Computed values

Formula & Case & Functional & Remark & Segregation energy from its most stable site in bulk Cu (negative if bound) (most stable site) [eV] \\
\hline
C at the Σ7 (321)[-111] symmetric tilt grain boundary in fcc Cu & 1.05 solute atoms per nm² & GGA-PBEsol & the same calculation in r2SCAN missed its lab check & -0.74 \\